r2SCAN+rVV10 gives the reaction AlHMe2 → AlC2H6* + H* (AlHMe2 = hydridodimethylaluminium) at a full inhibitor layer of (dimethylamino)trimethylsilane (bound by SiMe3(NMe2) + H* → SiC3H9* + C2H7N; 2.8 per nm²), less one molecule per cell, on OH-terminated amorphous SiO₂ (4.1 OH nm⁻²) (surface cell area 1.45 nm²) (remark: one patch of a glass that a learned potential made; the slab has a lower form) a transition-state H–Si distance (reacting atoms) of 1.48 Å, a transition-state O–Si distance (reacting atoms) of 2.46 Å, a transition-state Al–O distance (reacting atoms) of 3.54 Å and a transition-state Al–H distance (reacting atoms) of 3.39 Å.